First-principles data

| compound | space group | theory | result |
|---|---|---|---|
| monoclinic Fe₂Pt₈In | C2/m, #12 | r²SCAN | density of electronic states at εF 0.63 per eV per atom |
| monoclinic PtAuTeO₆ | C2/c, #15 | r²SCAN | elastic stiffness constant C44 29.2 GPa; elastic stiffness constant C55 24.1 GPa; elastic stiffness constant C66 67.7 GPa; elastic stiffness constant C15 9.3 GPa; elastic stiffness constant C25 0.4 GPa; elastic stiffness constant C35 9.3 GPa |
| tetragonal NbP₂S₈ | P-4n2, #118 | r2SCAN shifted to the HSE06 gap | calculated absorption threshold measured from the band-gap energy 0.18 eV; optical absorption edge at 10 μm⁻¹ (direct transitions only) 3.55 eV; direct contribution to the absorption coefficient at 589 nm 0.00 per μm; ideal solar cell efficiency for a 0.5 μm thick absorber with direct absorption only 9.6 % |
| C2H6CuISe | P21/c | r2SCAN+rVV10 | convex hull distance ΔE_hull 60 meV atom⁻¹; atomization energy per atom 3.59 eV per atom; D_calc 3.43 g cm⁻³; SOC-corrected formation energy -0.159 eV per atom |
| monoclinic Y₄Mg₃Ni₂ | P2/m, #10 | r²SCAN | Y 4d PDOS at EF (states/eV/Y atom) 0.96; Ni 3d PDOS at EF (states/eV/Ni atom) 0.26 |
| trigonal KMgNiAtO₆ | P312, #149 | r2SCAN+U | largest magnetic moment from the spin density integrated over an atomic sphere 1.70 μ_B |
| hexagonal Fe₂Ga | P6₃/mmc, #194 | r²SCAN | ρλ along the worst axis 12.0 ×10⁻¹⁶ Ω m²; transport spin polarization 76 % |
| HfZr3Fe8 | R3m | r²SCAN | ⟨q_Bader⟩(Hf) 1.27 e; ⟨q_Bader⟩(Zr) 1.33 e; ⟨q_Bader⟩(Fe) -0.66 e |
| orthorhombic Ca₅Pd₆P₆ | Pmma, #51 | r²SCAN | V/N 18.8 Å^3/atom |
| orthorhombic SrPtAl₄ | Cmcm, #63 | r²SCAN | ΔHf -0.62 eV per atom |
| tetragonal SmCo₂P₂ | I4/mmm, #139 | r²SCAN | unscreened intraband plasma energy 3.53 eV; unscreened plasma energy (minimum over polarisation directions) 3.23 eV; lowest plasmon frequency 18.73 eV; solar energy absorption of an opaque layer 49 %; daylight transmittance of a 10 nm film 27 %; hyperbolic window width 0.00 eV |
| tetragonal EuTa₂O₆ | P4/mmm, #123 | r²SCAN | ΔHf -3.26 eV per atom |